Simulation summary

Compound, Space group, System, measured, Method, Result
LiInZrSe3, P2_1/m, -, -, DFT-r2SCAN, computed Eg^dir 0.583 eV
BaSrCdAs2, Cmc2_1, "(001) biaxial strain, ε = -2%", -, DFT-HSE06, computed Eg^dir 1.194 eV; strain energy 6.883 meV/atom; ⟨σ∥⟩ (tension positive) -1.832 GPa
K2Zn2PAs, P-6m2, -, -, WC, computed Eg^dir 0.553 eV
Ba2HFCl2, P-4m2, -, -, DFT-HSE06, computed Eg^dir 5.116 eV
Ga3AlPSb3, Amm2, in the Ga3AlPAs3 lattice, -, HISS, computed Eg^dir 0.887 eV
PbTiS3, P4mm, -, -, GW (G0W0 from HSE06), computed Eg^dir 1.821 eV
Cu2O, Cmcm, -, Cu2O (Pn-3m): band gap 2.2 eV (0 K), DFT-HSE06, computed Eg^dir 2.400 eV
CsAgC2, P4/mmm, -, -, DFT-HSE06, computed Eg^dir 3.412 eV